PBEsol predicts that the polar Pca2₁ phase of ZrO$_2$ with 6.25 cat.% Nd and compensating vacancies on 1.56% of O sites ((111) film with ε$_{xx}$ = ε$_{yy}$ = -2% in the film plane, one Zr$_{30}$Nd$_2$O$_{63}$ SQS supercell, homogeneous reversal, former spacer layers carrying the polarization afterwards and former polar layers acting as spacers) (remark: not checked against measurements) has a polarization switching barrier of 32.4 meV per formula unit, a total energy change on polarization reversal with the dopant configuration frozen of 26.4 meV per formula unit and a half the switched polarization along c of 48.0 μC/cm2.